Calculated properties

* gallium(II) sulfide, 2D form, biaxial strain ε<sub>∥</sub> = +3%: rev-vdW-DF2 (remark: doubtful: the cell isn't fully relaxed) valence band maximum below the vacuum level 6.1 eV
* WTe2, sheet: RPBE valence band maximum below the vacuum level 4.6 eV
* bismuth sulfide, 2D form: r²SCAN valence band maximum below the vacuum level 6.7 eV
* antimony phosphide, 2D form, biaxial strain ε<sub>∥</sub> = +1.5%: r2SCAN+D3(BJ) (remark: doubtful) valence band maximum below the vacuum level 4.6 eV